First-principles data

TaTiC (Cm) was studied in r2SCAN, where its density of states within about 0.2 eV of the Fermi level equals 0.694 states/eV per atom.
Na2Rb2SeTe (P4mm, No. 99) was studied in DSH, where its calculated smallest direct gap equals 3.600 eV.